CrO2 [Pmmn] was studied in PBE, where its volumetric mass density equals 3.79 g/cm³, its E_compound − E_competing phases equals 111 meV atom⁻¹, its crystal binding energy relative to isolated atoms equals 5.25 eV per atom and its Fermi-level density of states equals 0.32 per eV per atom. As measured, CrO2 (P42/mnm) has a cohesive energy of 5.16 eV per atom. As measured, CrO2 (tetragonal, P42/mnm) has a density of 4.89 g/cm³ (298 K). Within PBE, CsPb [C2/c, no. 15] is found to have a volumetric mass density of 5.28 g/cm³, an E_compound − E_competing phases of 9 meV atom⁻¹ and a crystal binding energy relative to isolated atoms of 2.08 eV per atom. Li₂Y₂Co₁₅ [R3̄m, no. 166] was studied in r2SCAN, where its volumetric mass density equals 7.34 g/cm³, its crystal binding energy relative to isolated atoms equals 4.37 eV per atom and its Fermi-level density of states equals 0.67 per eV per atom. Li₅Mg₃MoO₈F [P31m, no. 157] was studied in r2SCAN, where its volumetric mass density equals 3.59 g/cm³, its E_compound − E_competing phases equals 35 meV atom⁻¹ and its crystal binding energy relative to isolated atoms equals 4.93 eV per atom. KLiBeO₂ [Pbcm, no. 57] was studied in r2SCAN+rVV10, where its volumetric mass density equals 2.22 g/cm³ and its crystal binding energy relative to isolated atoms equals 4.61 eV per atom. Within r2SCAN, Li₂AuF₅ [P4/ncc, no. 130] is found to have a volumetric mass density of 4.46 g/cm³, an E_compound − E_competing phases of 84 meV atom⁻¹ and a crystal binding energy relative to isolated atoms of 3.52 eV per atom. Within r2SCAN, half-Heusler lithium zinc arsenide [F4̄3m, no. 216] is found to have a volumetric mass density of 4.86 g/cm³, an E_compound − E_competing phases of 98 meV atom⁻¹ and a crystal binding energy relative to isolated atoms of 2.50 eV per atom. Experiment gives LiZnAs (F-43m) a density of 4.58 g/cm³ (zincblende). Within r2SCAN, Ra2LuNbO6 [R-3m] is found to have a volumetric mass density of 8.83 g/cm³, an E_compound − E_competing phases of 36 meV atom⁻¹ and a crystal binding energy relative to isolated atoms of 6.37 eV per atom. Within r2SCAN+rVV10, Cd₃MnTe₄ [I4̄2m, no. 121] is found to have a volumetric mass density of 5.56 g/cm³, an E_compound − E_competing phases of 7 meV atom⁻¹ and a crystal binding energy relative to isolated atoms of 2.70 eV per atom. LiMgPtSb [F4̄3m, no. 216] was studied in PBE, where its volumetric mass density equals 8.12 g/cm³, its crystal binding energy relative to isolated atoms equals 3.28 eV per atom and its Fermi-level density of states equals 0.33 per eV per atom. Within r2SCAN, AgCd [Pmma, no. 51] is found to have a volumetric mass density of 9.77 g/cm³, an E_compound − E_competing phases of -9 meV atom⁻¹, a crystal binding energy relative to isolated atoms of 2.04 eV per atom and a Fermi-level density of states of 0.26 per eV per atom. LuPt₄Al [I4/mmm, no. 139] was studied in r2SCAN, where its volumetric mass density equals 17.11 g/cm³, its crystal binding energy relative to isolated atoms equals 6.26 eV per atom and its Fermi-level density of states equals 0.244 per eV per atom. NaTlF2 [C2/c] was studied in r2SCAN+rVV10, where its volumetric mass density equals 6.45 g/cm³ and its crystal binding energy relative to isolated atoms equals 3.64 eV per atom. Within r2SCAN, ScNiRhGa₄ [P4/mmm, no. 123] is found to have a volumetric mass density of 7.61 g/cm³, a crystal binding energy relative to isolated atoms of 4.28 eV per atom and a Fermi-level density of states of 0.246 per eV per atom. PbReO₃ [Pm3̄m, no. 221] was studied in r2SCAN, where its volumetric mass density equals 11.45 g/cm³, its E_compound − E_competing phases equals 118 meV atom⁻¹ and its crystal binding energy relative to isolated atoms equals 5.15 eV per atom. ilmenite-type MgIrO₃ was studied in r2SCAN+rVV10, where its volumetric mass density equals 8.33 g/cm³, its E_compound − E_competing phases equals 150 meV atom⁻¹ and its crystal binding energy relative to isolated atoms equals 5.25 eV per atom.